Simulation summary

At the DFT-r2SCAN level, HfTiW4 (F-43m) shows a modulus of elasticity in shear of 99 GPa and an E of 259 GPa.
According to DD-RSH-CAM with spin-orbit coupling, ordered CdSnAs₀.₅P₁.₅ (C2, no. 5) has a calculated band gap E_g of 0.91 eV.
According to DFT-r2SCAN, Sr₃VO₅F (Cm, no. 8) (non-spin-polarized) has a V/N of 16.5 Å³ per atom.
According to DFT-r2SCAN, Cu₂HgSiTeS₃ (Cm, no. 8) has a modulus of elasticity in shear of 27 GPa and an E of 71 GPa.
According to an index that was given by hand, Hf₃Rh₄Si₄ (Immm, no. 71) (gap: HSE06) (remark: with an index that was given by hand) has a mask's best-focus shift between two pitches of 12.5 nm, an absorber thickness for OD = 3 at λ = 193 nm of 57 nm, a contrast for dense lines and spaces on the mask of 93.4 %, a n_film(193 nm) of 1.10 and a film extinction coefficient at 193 nm of 1.95.
According to DFT-r2SCAN, Ca₂LaCu₆ (P6/mmm, no. 191) has a bulk modulus of 63 GPa.
At the r2SCAN+U level, ZnTiV(PO₄)₃ (R3c, no. 161) shows a formation energy of -2.59 eV per atom.
According to r2SCAN+rVV10, a Ti₂ZnN(001) slab (Cmcm, no. 63) has a WF of 3.93 eV.